titanium tantalum selenide TiTa2Se4 (C2/m) by r²SCAN → ΔH_f -1.0 eV atom⁻¹
barium calcium silicide BaCaSi2 (Amm2) by r²SCAN → ΔH_f -0.5 eV atom⁻¹
barium lanthanum titanium oxide BaLaTi2O6 (P4/mmm) by r2SCAN+U → ΔH_f -3.5 eV atom⁻¹
calcium platinum scandium oxide Ca2PtScO6 (P21/c) by r²SCAN → ΔH_f -2.5 eV atom⁻¹